DFT results

The point defect $\mathrm{Cl_{C}}$ in Ti$_2$W$_4$CN$_5$ (space group P3m1) (1-in-4 replacement) was studied in SG4 (remark: doubtful: it includes the strain energy of another functional's geometry), where its substitution energy equals 1.91 eV.
CsRhSe2 (space group R3m) was studied in DFT (PBEsol), where its shear modulus (Hill average) equals 29.85 GPa, its Young's modulus (Hill average) equals 76.44 GPa, its elastic constant C11 equals 108.6 GPa, its elastic constant C12 equals 42.81 GPa and its elastic constant C13 equals 34.87 GPa.
The (010) surface plane of ordered InP$_{0.25}$As$_{0.75}$ (space group Cm) (t$_{film}$ = 8.5 Å) was studied in HSE06 hybrid DFT, where its computed band gap equals 1.59 eV.
Within DFT (PBEsol), the neutral point defect $\mathrm{Ba_{Ca}}$ in BaCaZnIn (space group F-43m) (32-atom supercell, referenced to the pure elements) is found to have a formation energy of 0.15 eV.
AgCu$_4$Al$_3$ (space group P3m1) was studied in EAM (force field), where its elastic constant C44 equals 26.13 GPa, its Poisson's ratio (Hill average) equals 0.372, its longitudinal speed of sound in a polycrystal equals 4.684 km/s, its transverse speed of sound in a polycrystal equals 2.115 km/s and its elastic Debye temperature equals 290.6 K.
Within DFT (PBEsol), the (010) surface plane of AgInHfS$_3$ (space group Cmcm) (t$_{film}$ = 7.5 Å) is found to have a mean distance to the nearest neighbour of 2.509 Å, a distance between the film's outermost nuclei of 5.800 Å and a shortest distance between two atoms of 2.376 Å.
Within r2SCAN meta-GGA, the point defect $\mathrm{Au_{Hg}}$ in K$_2$HgSnSe$_4$ (space group I-42m) (1-in-4 replacement) is found to have a net spin moment of the cell of 1 μB and a largest spin moment on one atom of 0.243 μB.
A neutral Pt-on-Pd antisite (5-fold site) in Ca2PtPd3Si4 (space group P-4m2) (40-atom cell) was studied in SCAN+rVV10, where its density of states within about 0.4 eV of the Fermi level equals 0.428 states/eV per atom.
Within HSE06 hybrid DFT, a neutral Cu interstitial in Pb6SnS7 (space group Immm) (28-atom cell, from the pure elements) (remark: doubtful: it includes the strain energy of another functional's geometry) is found to have a formation energy of 1.20 eV.
The (110) surface plane of Sc$_4$TiIr$_5$ (space group P4/mmm) (t$_{film}$ = 6.5 Å) was studied in DFT (PBEsol), where its work function equals 4.33 eV.
The point defect $\mathrm{Fe_{Cu}}$ in a sheet of Cu$_2$CrS$_4$ (1-in-8 replacement) was studied in PET-OMat-S (machine-learned potential), where its substitution energy equals -0.66 eV.
BaZnAlSi$_2$ (space group I-4m2) was studied in r2SCAN meta-GGA, where its density of states within about 0.4 eV of the Fermi level equals 0.348 states/eV per atom.
Within r2SCAN meta-GGA, the (0001) surface of Mg3Ni2In2 (space group R-3m) (13.9 Å film) is found to have a surface energy of 0.94 J/m2.
Within PBEsol+DMFT, the point defect $\mathrm{Mn_{V}}$ (site 2 of 2) in Ta$_4$V$_3$C$_7$ (space group R-3m) (11.1% Mn-doped) is found to have a largest lasting moment of a d shell in the paramagnet of 1.729 μB and a largest instantaneous moment of a d shell of 2.429 μB.
The neutral point defect $\mathrm{La_{Rh}}$ (site 2 of 3) in La$_2$Rh$_4$AuAs$_3$ (space group P-4m2) (30 atoms per supercell) was studied in r2SCAN meta-GGA, where its mean outward shift of the defect site's first shell of neighbours equals 0.329 Å and its largest shift of a host atom equals 0.449 Å.
Within MACE-MPA-0 (machine-learned potential), Zr$_5$NbB$_3$C$_2$ (space group C2/m) is found to have a shear modulus (Hill average) of 108.5 GPa, a Young's modulus (Hill average) of 271.3 GPa, a highest zone-centre vibration of the computed cell of 518.6 cm⁻¹, an energy of mixing from Zr5NbC5 and Zr5NbB5 in the C2/m structure of -19.55 meV/atom, a Poisson's ratio (Hill average) of 0.251 and a longitudinal speed of sound in a polycrystal of 7.263 km/s.